| crystal | space group | system | functional | remark | strain normal to the (001) plane [%] |
|---|---|---|---|---|---|
| theta-CuGa<sub>2</sub> | - | +1.5% isotropic strain within the (001) plane | DFT-LDA | - | -1.110 |
| ZrPbS | P4/nmm | -1.5% isotropic strain within the (001) plane | DFT (PBEsol) | - | 0.690 |
| Fe3SSe2 | P4/nmm | -1.6% biaxial strain in the (001) plane | rev-vdW-DF2 | - | 1.777 |
| Cu<sub>2</sub>GaAlO<sub>4</sub> | C2/m | -1% isotropic strain within the (001) plane | DFT (PBE) | doubtful | 0.772 |